Calculated properties

Compound  System  Method  Remark  C_Q (e²qQ/h) of ⁶⁷Zn [MHz]
a-Ga-Zn-O (cation ratio Ga:Zn = 1:1)  Zn atom (bonded to 4 O at 1.94 to 2.06 Å), defect-free, quenched sample 5  HSE06 on r2SCAN geometries  such values missed their lab check; a learned potential made the glass; the sign means little, as η is near 1  -19.1